Task: estimate the r2SCAN result for Ti$_{3}$O$_{3}$N$_{2}$ in Cmcm.
Answer: cell volume per atom 11.4 A^3/atom

Q: What does derived from perturbation theory for the dielectric response (r2SCAN) give for ScI$_{3}$Cl$_{2}$ in C2/m?
A: The maximum refractive index n over all polarization directions is 2.74 and the largest principal Born effective charge of Sc is 5.56 e.

Task: estimate the G0W0@r2SCAN (with r2SCAN's spin-orbit coupling added) result for ordered Na$_{0.5}$Li$_{0.5}$TeO$_{3}$ in R3.
Answer: calculated G0W0+SOC direct band gap 3.39 eV and calculated offset of the smallest direct gap above the band gap in G0W0 with SOC 0.56 eV

Q: What does r2SCAN+rVV10 give for KAs4O6Br in P6/mmm?
A: The lowest optical phonon frequency ω$_{opt}$(Γ) is 34 cm-1, the highest zone-centre phonon wavenumber with the longitudinal-optical (LO) correction is 810 cm-1 and the lowest principal static relative permittivity is 7.93.